{"formula": "V7Rh", "sg": "Im-3m", "xc": "PET-OMAD-S (machine-learned potential)", "arithmetic mean of the Voigt and Reuss shear moduli [GPa]": 50.54, "isotropic Young's modulus in the Voigt–Reuss–Hill (VRH) scheme [GPa]": 139.4, "C11 [GPa]": 312.2, "C12 [GPa]": 132.6, "C44 [GPa]": 33.71, "Poisson's ratio νH in the Hill approximation": 0.379}
{"formula": "Pd4Ag5", "sg": "Immm", "xc": "MACE-MPA-0 (machine-learned potential)", "arithmetic mean of the Voigt and Reuss shear moduli [GPa]": 39.47, "isotropic Young's modulus in the Voigt–Reuss–Hill (VRH) scheme [GPa]": 105.8, "Poisson's ratio νH in the Hill approximation": 0.340, "polycrystalline longitudinal elastic wave velocity vl [km/s]": 3.915, "transverse wave speed cT in a polycrystalline solid [km/s]": 1.927, "Debye characteristic temperature from elastic data [K]": 251.8}
{"formula": "Co4PdNi", "sg": "Cm", "xc": "EAM (force field)", "arithmetic mean of the Voigt and Reuss shear moduli [GPa]": 56.46, "isotropic Young's modulus in the Voigt–Reuss–Hill (VRH) scheme [GPa]": 152.6, "Poisson's ratio νH in the Hill approximation": 0.351, "polycrystalline longitudinal elastic wave velocity vl [km/s]": 5.129, "transverse wave speed cT in a polycrystalline solid [km/s]": 2.456, "Debye characteristic temperature from elastic data [K]": 360.6}
{"formula": "LiMg2AlSe4", "sg": "I-4", "xc": "PBEsol", "arithmetic mean of the Voigt and Reuss shear moduli [GPa]": 16.28, "isotropic Young's modulus in the Voigt–Reuss–Hill (VRH) scheme [GPa]": 43.47, "C11 [GPa]": 57.35, "C12 [GPa]": 38.55, "C13 [GPa]": 36.77}
{"formula": "Be8ZrTa3", "sg": "Fmmm", "xc": "PET-OMat-S (machine-learned potential)", "arithmetic mean of the Voigt and Reuss shear moduli [GPa]": 133.7, "isotropic Young's modulus in the Voigt–Reuss–Hill (VRH) scheme [GPa]": 310.1, "Poisson's ratio νH in the Hill approximation": 0.159, "polycrystalline longitudinal elastic wave velocity vl [km/s]": 6.349, "transverse wave speed cT in a polycrystalline solid [km/s]": 4.042, "Debye characteristic temperature from elastic data [K]": 578.8}
{"formula": "SrNi4O8", "sg": "R-3m", "xc": "CHGNet 0.3.0 (machine-learned potential)", "arithmetic mean of the Voigt and Reuss shear moduli [GPa]": 10.70, "isotropic Young's modulus in the Voigt–Reuss–Hill (VRH) scheme [GPa]": 29.88, "C11 [GPa]": 87.28, "C12 [GPa]": 53.52, "C13 [GPa]": 23.76, "C33 [GPa]": 67.61}
{"formula": "hexagonal InGaO3", "sg": "P63/mmc", "xc": "PBEsol", "arithmetic mean of the Voigt and Reuss shear moduli [GPa]": 76.26, "isotropic Young's modulus in the Voigt–Reuss–Hill (VRH) scheme [GPa]": 201.3, "C11 [GPa]": 278.9, "C12 [GPa]": 152.5, "C13 [GPa]": 133.6}
{"formula": "antiperovskite Sr3SnO", "sg": "Pm-3m", "xc": "optB86b-vdW", "arithmetic mean of the Voigt and Reuss shear moduli [GPa]": 39.06, "isotropic Young's modulus in the Voigt–Reuss–Hill (VRH) scheme [GPa]": 92.46, "C11 [GPa]": 97.38, "C12 [GPa]": 24.37, "C44 [GPa]": 40.86, "Poisson's ratio νH in the Hill approximation": 0.184}
{"formula": "Ti8NiHg3", "sg": "P4/mmm", "xc": "PET-OMat-S (machine-learned potential)", "arithmetic mean of the Voigt and Reuss shear moduli [GPa]": 39.26, "isotropic Young's modulus in the Voigt–Reuss–Hill (VRH) scheme [GPa]": 104.9, "C11 [GPa]": 178.5, "C12 [GPa]": 44.52, "C13 [GPa]": 99.26, "C33 [GPa]": 118.3}
{"formula": "MnRu5Ga4", "sg": "P4/mmm", "xc": "MACE-MPA-0 (machine-learned potential)", "arithmetic mean of the Voigt and Reuss shear moduli [GPa]": 99.26, "isotropic Young's modulus in the Voigt–Reuss–Hill (VRH) scheme [GPa]": 256.9, "C11 [GPa]": 325.3, "C12 [GPa]": 146.1, "C13 [GPa]": 146.7, "C33 [GPa]": 344.4}
{"formula": "rock-salt HgS", "sg": "Fm-3m", "xc": "PBEsol", "remark": "doubtful", "arithmetic mean of the Voigt and Reuss shear moduli [GPa]": 22.84, "isotropic Young's modulus in the Voigt–Reuss–Hill (VRH) scheme [GPa]": 62.69, "Poisson's ratio νH in the Hill approximation": 0.373, "polycrystalline longitudinal elastic wave velocity vl [km/s]": 3.450, "transverse wave speed cT in a polycrystalline solid [km/s]": 1.555, "Debye characteristic temperature from elastic data [K]": 190.9, "experiment": "HgS (cinnabar, P3121): longitudinal speed of sound 2.4 km/s, transverse speed of sound 1.27 km/s; HgS (phase not stated): Debye temperature 152 K (calorimetric, extrapolated to 0 K)"}
{"formula": "BaAl2TiO6", "sg": "R-3", "xc": "MACE-MPA-0+D3(BJ) (machine-learned potential)", "arithmetic mean of the Voigt and Reuss shear moduli [GPa]": 45.42, "isotropic Young's modulus in the Voigt–Reuss–Hill (VRH) scheme [GPa]": 119.8, "C11 [GPa]": 253.8, "C12 [GPa]": 79.69, "C13 [GPa]": 43.76, "C33 [GPa]": 177.4}